Computed values

* clean Si(001)-2×1, reaction H2O(g) → OH* + H* (dissociative adsorption) at the two atoms of one dimer (bare Si and bare Si), 2.36 nm² cell: transition-state theory on HSE06-D3(BJ)//r2SCAN+rVV10 (remark: r2SCAN+rVV10 missed its lab check on barriers) base-10 logarithm of the per-site rate (s⁻¹, per free site) of barrier crossing from the gas at 1 Torr and 600 °C 4.9, base-10 logarithm of the per-site rate (s⁻¹, per free site) of barrier crossing from the gas at 1 Torr and 800 °C 4.4, base-10 logarithm of the per-site rate (s⁻¹, per free site) of barrier crossing from the gas at 1 Torr and 1000 °C 4.2, log10 of the rate constant in s⁻¹ from the adsorbed state at 400 °C 10.2, log10 of the rate constant in s⁻¹ from the adsorbed state at 600 °C 10.7, log10 of the rate constant in s⁻¹ from the adsorbed state at 800 °C 11.1